Simulation summary

1. Ir interstitial in hydrogenated amorphous silicon (a-Si:H, 10 at.% H), charge state 0, averaged over cells: DFT-r2SCAN (remark: not checked against measurements; a learned potential made the glass; a lower path may be missing; a saddle is unconfirmed) energy barrier to migrate 10 Å from the most stable site 2.29 eV
2. excess Ir atom in non-crystalline La$_{2}$Hf$_{2}$O$_{7}$, charge state 0, averaged over cells: DD-PBE0 on r2SCAN geometries (remark: not checked against measurements; a learned potential made the glass) energy barrier to migrate 10 Å from the most stable site 2.13 eV
3. excess Zn atom in non-crystalline ZrSiO$_{4}$, charge state +2, averaged over cells: HSE06 on r2SCAN geometries (remark: not checked against measurements; a learned potential made the glass) energy barrier to migrate 10 Å from the most stable site 1.81 eV
4. excess Pt atom in non-crystalline HfO$_{2}$, charge state 0, averaged over cells: DFT-r2SCAN (remark: not checked against measurements; a learned potential made the glass; a lower path may be missing) energy barrier to migrate 10 Å from the most stable site 3.13 eV
5. an extra Rh atom in amorphous Si2N2O, charge 0, mean over cells: DFT-r2SCAN (remark: not checked against measurements; a learned potential made the glass; the guest binds to a flaw of the glass in some cells; a lower path may be missing) energy barrier to migrate 10 Å from the most stable site 2.42 eV
6. excess La atom in non-crystalline HfSiO$_{4}$, charge state +3, averaged over cells: HSE06 on r2SCAN geometries (remark: not checked against measurements; a learned potential made the glass; a lower path may be missing; the glass settles at the lowest site, which raises the barrier) energy barrier to migrate 10 Å from the most stable site 3.29 eV
7. excess In atom in non-crystalline HfO$_{2}$, charge state +3, averaged over cells: PBEsol on r2SCAN geometries (remark: not checked against measurements; a learned potential made the glass; a lower path may be missing) energy barrier to migrate 10 Å from the most stable site 3.40 eV
8. excess Co atom in non-crystalline Hf$_{2}$Si$_{2}$O$_{5}$N$_{2}$, charge state 0, averaged over cells: PBEsol on r2SCAN geometries (remark: not checked against measurements; a learned potential made the glass; an electronic state is unsure) energy barrier to migrate 10 Å from the most stable site 2.17 eV
9. single W impurity in phosphosilicate glass at 1 P : 8 Si, charge state 0, averaged over cells: HSE06 on r2SCAN geometries (remark: not checked against measurements; the glass is a bond-switching model; a lower path may be missing) energy barrier to migrate 10 Å from the most stable site 4.60 eV
10. single In impurity atom in glassy SiOₓ with x = 1.75, charge state +1, averaged over cells: HSE06 on r2SCAN geometries (remark: not checked against measurements; the glass is a bond-switching model) energy barrier to migrate 10 Å from the most stable site 1.15 eV
11. single Co impurity atom in glassy SiOₓ with x = 1.75, charge state 0, averaged over cells: DD-PBE0 on r2SCAN geometries (remark: not checked against measurements; the glass is a bond-switching model) energy barrier to migrate 10 Å from the most stable site 1.24 eV
12. single Be atom inserted into an amorphous SiN:H network with 20 at.% H, charge state 0, averaged over cells: DFT-r2SCAN (remark: not checked against measurements; the glass is a bond-switching model; a lower path may be missing; may be too low, as a lower state was found; the guest binds to a flaw of the glass in some cells) energy barrier to migrate 10 Å from the most stable site 2.98 eV